We ran r²SCAN on Cu2MgSiTeSe3 (Cm) and found that its r2SCAN phonon thermal conductivity in the a direction at 300 K from Boltzmann transport theory is 4.21 W/m·K, its lattice thermal conductivity along the b axis at 300 K (BTE, r2SCAN) is 4.72 W/m·K, its phonon thermal conductivity along the c axis at 300 K from r2SCAN Boltzmann transport calculations is 4.08 W/m·K, its mean free path above which phonons carry half of the heat at 300 K (Boltzmann transport, r²SCAN) is 142.6 nm, its lattice contribution to the thermal conductivity at 300 K (directional average, single isotope per element, r2SCAN + BTE) is 4.39 W/m·K and its 4ph share of heat-carrying phonon scattering at T = 300 K in r2SCAN is 14.5 %. We ran r²SCAN+rVV10 on InGeSe (R-3m) and found that its r2SCAN phonon thermal conductivity in the a direction at 300 K from Boltzmann transport theory is 16.17 W/m·K, its lattice thermal conductivity along the b axis at 300 K (BTE, r2SCAN) is 16.17 W/m·K, its phonon thermal conductivity along the c axis at 300 K from r2SCAN Boltzmann transport calculations is 1.90 W/m·K, its mean free path above which phonons carry half of the heat at 300 K (Boltzmann transport, r²SCAN) is 92.9 nm, its lattice contribution to the thermal conductivity at 300 K (directional average, single isotope per element, r2SCAN + BTE) is 11.93 W/m·K and its four-phonon contribution to the total scattering rate of heat-carrying phonons at 300 K (BTE, r2SCAN) is 13.4 %. We ran r²SCAN on Mg2TaN3 (Cmc21) and found that its r2SCAN phonon thermal conductivity in the a direction at 300 K from Boltzmann transport theory is 31.40 W/m·K, its lattice thermal conductivity along the b axis at 300 K (BTE, r2SCAN) is 32.27 W/m·K, its phonon thermal conductivity along the c axis at 300 K from r2SCAN Boltzmann transport calculations is 37.53 W/m·K, its mean free path above which phonons carry half of the heat at 300 K (Boltzmann transport, r²SCAN) is 184.2 nm, its lattice contribution to the thermal conductivity at 300 K (directional average, single isotope per element, r2SCAN + BTE) is 34.46 W/m·K and its four-phonon contribution to the total scattering rate of heat-carrying phonons at 300 K (BTE, r2SCAN) is 2.2 %. We ran r²SCAN on CaB2O4 (Pbcn) and found that its r2SCAN phonon thermal conductivity in the a direction at 300 K from Boltzmann transport theory is 2.58 W/m·K, its lattice thermal conductivity along the b axis at 300 K (BTE, r2SCAN) is 8.45 W/m·K, its phonon thermal conductivity along the c axis at 300 K from r2SCAN Boltzmann transport calculations is 2.23 W/m·K, its mean free path above which phonons carry half of the heat at 300 K (Boltzmann transport, r²SCAN) is 5.0 nm, its lattice contribution to the thermal conductivity at 300 K (directional average, single isotope per element, r2SCAN + BTE) is 4.71 W/m·K and its four-phonon contribution to the total scattering rate of heat-carrying phonons at 300 K (BTE, r2SCAN) is 18.6 %. When ilmenite-type ZnSiO3 (R-3) is calculated with r²SCAN, the r2SCAN phonon thermal conductivity in the a direction at 300 K from Boltzmann transport theory is 14.60 W/m·K, the lattice thermal conductivity along the b axis at 300 K (BTE, r2SCAN) is 14.60 W/m·K, the phonon thermal conductivity along the c axis at 300 K from r2SCAN Boltzmann transport calculations is 8.47 W/m·K, the mean free path above which phonons carry half of the heat at 300 K (Boltzmann transport, r²SCAN) is 47.6 nm, the lattice contribution to the thermal conductivity at 300 K (directional average, single isotope per element, r2SCAN + BTE) is 12.86 W/m·K and the four-phonon contribution to the total scattering rate of heat-carrying phonons at 300 K (BTE, r2SCAN) is 8.4 %. When Sr6N3I2Br (P-3m1) is calculated with r²SCAN, the r2SCAN phonon thermal conductivity in the a direction at 300 K from Boltzmann transport theory is 3.37 W/m·K, the lattice thermal conductivity along the b axis at 300 K (BTE, r2SCAN) is 3.37 W/m·K, the phonon thermal conductivity along the c axis at 300 K from r2SCAN Boltzmann transport calculations is 1.72 W/m·K, the mean free path above which phonons carry half of the heat at 300 K (Boltzmann transport, r²SCAN) is 12.0 nm, the lattice contribution to the thermal conductivity at 300 K (directional average, single isotope per element, r2SCAN + BTE) is 2.83 W/m·K and the four-phonon contribution to the total scattering rate of heat-carrying phonons at 300 K (BTE, r2SCAN) is 9.1 %. We ran r²SCAN on ZnInPS (R3m) and found that its r2SCAN phonon thermal conductivity in the a direction at 300 K from Boltzmann transport theory is 12.29 W/m·K, its lattice thermal conductivity along the b axis at 300 K (BTE, r2SCAN) is 12.29 W/m·K, its phonon thermal conductivity along the c axis at 300 K from r2SCAN Boltzmann transport calculations is 15.05 W/m·K, its mean free path above which phonons carry half of the heat at 300 K (Boltzmann transport, r²SCAN) is 163.4 nm, its lattice contribution to the thermal conductivity at 300 K (directional average, single isotope per element, r2SCAN + BTE) is 13.41 W/m·K and its four-phonon contribution to the total scattering rate of heat-carrying phonons at 300 K (BTE, r2SCAN) is 15.0 %. When Ba2BiInSe5 (Cmc21) is calculated with r²SCAN, the r2SCAN phonon thermal conductivity in the a direction at 300 K from Boltzmann transport theory is 1.81 W/m·K, the lattice thermal conductivity along the b axis at 300 K (BTE, r2SCAN) is 0.59 W/m·K, the phonon thermal conductivity along the c axis at 300 K from r2SCAN Boltzmann transport calculations is 0.73 W/m·K, the mean free path above which phonons carry half of the heat at 300 K (Boltzmann transport, r²SCAN) is 14.7 nm, the lattice contribution to the thermal conductivity at 300 K (directional average, single isotope per element, r2SCAN + BTE) is 1.05 W/m·K and the four-phonon contribution to the total scattering rate of heat-carrying phonons at 300 K (BTE, r2SCAN) is 9.4 %.